Calculated properties

We ran DFT-HSE06 on La2Ti2SiO9 [C2/m] (remark: or more) and found that its electron mass in HSE06, in the heaviest direction is 50 mₑ.